| Crystal | Space group | Functional | Formation energy [eV per atom] |
|---|---|---|---|
| FeAlO3 | Pna21 | r2SCAN+U | -2.53 |